According to DFT (r2SCAN), an H atom (neighbours Zn at 1.66 Å (which has 3 O), Zn at 1.69 Å (2 O); nearest O at 2.63 and 2.93 Å) at an O vacancy holding one H (charge -1; as H on metal; the missing O was bonded to 1 Ga and 2 Zn; nearest metals Zn at 1.4 Å, Ga at 1.6 Å, Zn at 2.3 Å, Zn at 3.2 Å and Zn at 3.3 Å) in amorphous gallium-zinc oxide (1:2 Ga:Zn) (remark: such values missed their lab check, which had only other elements; a learned potential made the glass; metals trap two of the electrons, and in HSE06 such forms are almost never as stable as charge +1) has a C_Q(²H) of 0.063 MHz and an electric-field-gradient (EFG) asymmetry η of 0.42.